reaction Ru(cyclo[C(C(CH3)2)CHCHC(CH3)CHCH])(tmm)* → Ru(tmm)* + cyclo[C(C(CH3)2)CHCHC(CH3)CHCH]* on Ru(0001), tmm: trimethylenemethane by rev-vdW-DF2 (remark: this method missed its lab check) => activation barrier from the adsorbed reactant 0.81 eV
MoO₂Br₂(ads) → MoOBr₂(ads) + O(ads) on Mo(110) at a Si precoverage of 10.7 nm⁻², in-plane cell area 1.12 nm² by optB88-vdW//rev-vdW-DF2 (remark: the same calculation in rev-vdW-DF2 missed its lab check on clean surfaces' barriers; an adsorbed state may be short-lived; the barrier may be far too high, as the path may not begin at the reactant's lowest pose; only an estimate, as no saddle converged) => activation barrier from the adsorbed reactant 0.83 eV